Computed values

Q: What does r2SCAN+rVV10 give for Hf15Sc13N29 (P1)?
A: The density is 9.28 g/cm^3, the energy relative to competing phases is 2 meV atom⁻¹, the cohesive energy per atom is 7.33 eV per atom and the density of states at the Fermi level is 0.17 per eV per atom.

Q: What does r2SCAN+rVV10 give for the (110) surface of HfCdMgS4 (Imma)?
A: The E_surf is 0.73 J/m2.

Q: What does DFT-r2SCAN give for Ga2Fe4B (I4/mcm)?
A: The area-averaged γ of the equilibrium crystal shape (ECS) is 1.79 J/m2, the dominant facet family's share of the equilibrium crystal shape (ECS) area is 37 %, the flatness of the Wulff polyhedron is 1, the elongation of the equilibrium crystal shape is 1.16, the sphericity Ψ of the equilibrium particle shape is 0.94 and the ΔE_f (5 nm particle) is 0.018 eV per atom.

Q: What does DFT-r2SCAN give for CuGePSe (Pca2_1)?
A: The magnetic moment is 0.00 μB per atom.

Q: What does DFT-r2SCAN give for FeCo2P3 (Pnma)?
A: The mean atomic volume is 11.2 Å³/atom.

Q: What does DFT-r2SCAN give for InPS4 (I-4)?
A: The bulk elastic modulus is 22 GPa.

Q: What does r2SCAN+rVV10 give for ordered GeTe0.5Se0.5 (R3m)?
A: The magnetic moment is 0.00 μB per atom.

Q: What does r2SCAN+rVV10 give for ordered Sn0.75Ge0.25Te (R3m)?
A: The formation energy per atom is -0.21 eV per atom.